formula  space group  system  method  remark  E_f [eV]
InGa4AlSb6  P2  neutral In-on-Ga antisite (site 2 of 2), 24-atom cell, from the pure elements  GAM  doubtful: it includes the strain energy of another functional's geometry  0.63
monoclinic Au4In3Sn3Sb2  Cm  neutral Sn-on-In antisite (site 3 of 3), pure-element reservoirs, 36-atom supercell  HSE06  doubtful: it includes the strain energy of another functional's geometry  0.34
trigonal LaCoPoO6  P312  neutral vacancy on the O sublattice, pure-element reservoirs, 27-atom supercell  r²SCAN+rVV10  doubtful: it includes the strain energy of another functional's geometry  2.26
hexagonal HfTaB4  P6/mmm  neutral Hf-on-Ta antisite, pure-element reservoirs, 54-atom supercell  LDA  doubtful: it includes the strain energy of another functional's geometry  -1.24
triclinic TaNb5As2P4  P1  neutral vacancy on the Ta sublattice, pure-element reservoirs, 48-atom supercell  LDA  doubtful: it includes the strain energy of another functional's geometry  4.75
cubic Ni6Zn2C  Fm-3m  neutral vacancy on the Zn sublattice, pure-element reservoirs, 36-atom supercell  PET-OMat-S (machine-learned potential)  -  2.16
cubic ScTaFe4  F-43m  neutral Fe-on-Sc antisite, pure-element reservoirs, 24-atom supercell  HSE06  doubtful: it includes the strain energy of another functional's geometry  0.07
trigonal HfTaSSe3  P3m1  neutral S self-interstitial, pure-element reservoirs, 24-atom supercell  HSE06+D3(BJ)  doubtful: it includes the strain energy of another functional's geometry  0.06
monoclinic MgCd4Zn3S8  Cm  neutral vacancy on the S sublattice (site 8 of 8), pure-element reservoirs, 32-atom supercell  LDA  doubtful: it includes the strain energy of another functional's geometry  3.24
triclinic In2Al4PSb5  P1  neutral vacancy on the Sb sublattice (site 1 of 5), pure-element reservoirs, 24-atom supercell  PBEsol  -  2.86
AuAlS2  P42/m  neutral Au vacancy, 32-atom cell, from the pure elements  PBEsol  -  1.29
orthorhombic ScCuZrSe4  Imma  neutral vacancy on the Se sublattice (next to 1 Cu, 1 Sc and 2 Zr), pure-element reservoirs, 28-atom supercell  r2SCAN  -  3.85
tetragonal Ba2MgPd4Sb3  P-4m2  neutral Pd-on-Sb antisite (4-fold site), pure-element reservoirs, 30-atom supercell  MACE-MPA-0 (machine-learned potential)  -  1.54
cubic IrPtCuAl  F-43m  neutral vacancy on the Pt sublattice, pure-element reservoirs, 32-atom supercell  BEEF-vdW  -  1.69
tetragonal Sr2RuZnO6  I4/m  neutral vacancy on the O sublattice (6-fold site), pure-element reservoirs, 40-atom supercell  PBEsol  -  1.94
hexagonal Y6AlTe2  P-62m  neutral Y self-interstitial, pure-element reservoirs, 27-atom supercell  r²SCAN+SOC  doubtful: it includes the strain energy of another functional's geometry  2.37
orthorhombic Ti2Ru3RhAl2  Pmm2  neutral Ti-on-Ru antisite (next to 2 Al and 6 Ti), pure-element reservoirs, 32-atom supercell  r2SCAN  -  1.80
cubic Y2AuZn  Fm-3m  neutral Zn-on-Au antisite, pure-element reservoirs, 32-atom supercell  r2SCAN  -  0.97
trigonal Hf3ZrS6Se2  P3m1  neutral vacancy on the S sublattice (site 5 of 6), pure-element reservoirs, 36-atom supercell  r²SCAN+rVV10  doubtful: it includes the strain energy of another functional's geometry  4.67
cubic Rb2ScAgF6  Fm-3m  neutral vacancy on the Rb sublattice, pure-element reservoirs, 30-atom supercell  PBEsol  doubtful  4.46
tetragonal Ca3PdAg2  P4/mmm  neutral vacancy on the Ca sublattice (14-fold site), pure-element reservoirs, 24-atom supercell  PET-MAD-S 1.6 (machine-learned potential)  -  1.58
tetragonal ScFe2Al4  I4/mmm  neutral Sc-on-Al antisite, pure-element reservoirs, 28-atom supercell  HSE06  doubtful: it includes the strain energy of another functional's geometry  1.04
tetragonal GdZnAsO  P4/nmm  neutral vacancy on the Zn sublattice, pure-element reservoirs, 32-atom supercell  SevenNet-0 (machine-learned potential)  -  0.87
orthorhombic Nb5W  Cmmm  neutral vacancy on the Nb sublattice (next to 12 Nb and 2 W), Nb-rich environment, 24 atoms per supercell  r²SCAN+D3(BJ)-ATM  -  3.61